Simulation summary

Crystal; Symmetry; Case; Method; Work function Φ [eV]
Hf2Hg; I4/mmm; (107) surface; r2SCAN; 3.97